DFT results

HSE06 hybrid DFT predicts that a Si atom (bonded to 1 H at 1.47 Å, 1 O at 1.78 Å and 2 C at 1.85 Å; 0.7 Å from the defect's centre; 0.1 Å into the 4H-SiC from the interface) at a Si dangling bond (backed by three C) with added H (charge +1; spin moment 1 μB; 0.5 Å into the amorphous SiO2 from the interface) in a stack of SiO2 on 4H-SiC(1-100) (remark: one small model of the interface; the defect has rebonded away from its first site) has a ground-state intrinsic atomic orbital charge q$_{IAO}$ of Si of 1.08 e.